DFT results

An O atom (bonded to 1 In, 2 Ga and 1 Zn; 2.72 Å from the defect) at an O vacancy holding one H (charge +1; as H on metal; the missing O was bonded to 3 Ga and 1 Zn; nearest metals Ga at 1.8 Å, Ga at 2.0 Å, Ga at 2.4 Å, Zn at 2.6 Å and Ga at 3.6 Å) in amorphous multicomponent oxide with In, Ga and Zn cations in a mole ratio of 1:4:1 was studied in r2SCAN (remark: such values missed their lab check; a learned potential made the glass), where its C_Q(¹⁷O) equals -2.05 MHz and its asymmetry parameter η of the electric field gradient tensor equals 0.77.

Within HSE06-D3(BJ)//r²SCAN+rVV10, the reaction O-Y(C5H5)2* + H2O → O-Y(C5H5)(OH)* + CpH (co-reactant's ligand exchange; following O-H* + YCp3 → O-Y(C5H5)2* + CpH; the grafted Y is bonded to one O and one OH of the surface) on α-cristobalite SiO2(101) with a single-silanol density of 4.9 nm⁻² (in-plane supercell area of 1.63 nm²) is found to have a theoretical gap between the highest occupied and lowest unoccupied levels of the unreacted thin slab (surface states included) of 4.67 eV, a pre-reaction HOMO level of the slab relative to E_vac of -6.02 eV, a lowest unoccupied orbital energy of the unreacted slab on the vacuum scale of -1.36 eV, a theoretical E_gap (thin slab, incl. surface states, TS) of 4.39 eV, a theoretical electronic gap of the thin slab model with its surface states following the reaction and release of any volatile product of 4.98 eV and an energy of the slab's highest occupied state with respect to vacuum after reaction and desorption of any gaseous byproduct of -6.67 eV.